Simulation summary

Within r2SCAN, CuHf$_{5}$Sb$_{3}$ (P6$_{3}$/mcm, No. 193) is found to have a DOS at E$_{F}$ with SOC of 0.44 per eV per atom.